DFT results

According to rSCAN, Ca2ZrTiO6 (space group P4/mmm) (remark: doubtful: it includes the strain energy of another functional's geometry) has a formation energy of -3.42 eV/atom.
At the GGA-PBE level, InVO4 (space group Cmmm) shows a formation energy of -1.86 eV/atom.
According to AM05, Li3LaPAs (space group P3m1) has a formation energy of -1.01 eV/atom.
At the GGA-PBEsol level, TaNbS5 (space group P2/m, #10) shows a formation energy of -0.65 eV/atom.
According to vdW-DF2, ZrGe2SiO8 (space group C2/m, #12) (remark: doubtful: it includes the strain energy of another functional's geometry) has a formation energy of -2.20 eV/atom.
At the PET-OMat-S (machine-learned potential) level, ordered Cs0.5Rb0.5TlCl3 (space group F-43m, #216) shows a formation energy of -1.47 eV/atom.
At the r²SCAN level, Na4Mg2CS2 (space group P4/mmm, #123) shows a formation energy of -0.28 eV/atom.
At the GGA-PBEsol level, Ca2AgGa (space group Amm2, #38) shows a formation energy of -0.36 eV/atom.
According to PET-OMat-S (machine-learned potential), RuCuAl (space group I4mm, #107) has a formation energy of -0.18 eV/atom.
According to GGA-PBEsol, RuNi3Si8 (space group Cmmm, #65) has a formation energy of -0.45 eV/atom.
At the PET-OMat-S (machine-learned potential) level, ordered Ga0.75Al0.25N (space group P-43m, #215) shows a formation energy of -0.75 eV/atom.
At the GGA-PBE level, Si3GeSn2 (space group Imm2, #44) (remark: doubtful: it includes the strain energy of another functional's geometry) shows a formation energy of 0.13 eV/atom.
At the revPBE level, molybdenum mononitride (MoN) (space group P63mc, #186) (remark: doubtful: it includes the strain energy of another functional's geometry) shows a formation energy of -0.03 eV/atom. Experimentally, MoN (phase not stated) has a formation enthalpy of -70 kJ/mol.
According to revPBE, Sr3SiS (space group P3m1, #156) has a formation energy of -0.87 eV/atom.
According to GGA-PBEsol, ordered InP0.2As0.6Sb0.2 (space group R3m, #160) has a formation energy of -0.15 eV/atom.
According to GGA-PBEsol, MnVP2 (space group P-3m1, #164) has a formation energy of -0.75 eV/atom.